DFT results

| Crystal | Symmetry | Case | Method | Result |
|---|---|---|---|---|
| In$_2$SiO$_5$ | I4$_1$/amd | - | r2SCAN | lattice thermal conductivity along the most conductive direction at 300 K (BTE, r2SCAN) 12.34 W m⁻¹ K⁻¹ |
| Zn$_3$InAlO$_6$ | R3m | - | r2SCAN | lattice thermal conductivity along the most conductive direction at 300 K (BTE, r2SCAN) 30.55 W m⁻¹ K⁻¹ |
| Mg2SiO4 | Fd-3m | - | r2SCAN | lattice thermal conductivity along the most conductive direction at 300 K (BTE, r2SCAN) 33.17 W m⁻¹ K⁻¹ |
| Sr2CeO4 | Pbam | - | r2SCAN | lattice thermal conductivity along the most conductive direction at 300 K (BTE, r2SCAN) 8.08 W m⁻¹ K⁻¹ |
| BiInS$_3$ | Pnma | temperature: 300 | r2SCAN+rVV10 | lattice thermal conductivity along the most conductive direction at 300 K (BTE, r2SCAN) 2.50 W m⁻¹ K⁻¹; mean κ$_{lat}$ at 300 K with no phonon–isotope scattering (r2SCAN phonon BTE) 1.53 W m⁻¹ K⁻¹; τ$_{4ph}$⁻¹/τ$_{tot}$⁻¹ for heat-carrying modes (r2SCAN-BTE, T = 300 K) 7.4 %; phonon mean-free-path at a normalised accumulated thermal conductivity of 0.5 at 300 K (Peierls–Boltzmann equation, r²SCAN) 19.7 nm; a-axis lattice thermal conductivity at 300 K (r2SCAN, phonon BTE) 1.15 W m⁻¹ K⁻¹; phonon thermal conductivity along b at 300 K from r²SCAN Boltzmann transport calculations 2.50 W m⁻¹ K⁻¹ |
| monazite lanthanum phosphate | - | - | r2SCAN | lattice thermal conductivity along the most conductive direction at 300 K (BTE, r2SCAN) 4.36 W m⁻¹ K⁻¹ |
| CdAlSbSe | R3m | - | r2SCAN+rVV10 | lattice thermal conductivity along the most conductive direction at 300 K (BTE, r2SCAN) 9.37 W m⁻¹ K⁻¹ |
| Zn$_3$BeS$_4$ | R3m | - | r2SCAN | lattice thermal conductivity along the most conductive direction at 300 K (BTE, r2SCAN) 19.30 W m⁻¹ K⁻¹; increase in κ$_L$ from natural abundance to isotopically pure at 300 K in r2SCAN 6.96 % |